Task: estimate the DFT-HSE06 result for the point defect Oᵢ in α-GaN (neutral charge state).
Answer: distance between O and its nearest N neighbour 1.44 Å, spring constant for stretching between oxygen and the closest nitrogen atom 28.0 eV/Å², distance between O and its nearest Ga neighbour 1.81 Å, spring constant for stretching between oxygen and the closest gallium atom 15.9 eV/Å², interatomic distance r_O–Ga (2nd nearest Ga) 1.95 Å and k_stretch(O–Ga) for the 2nd closest Ga atom to O 7.1 eV/Å²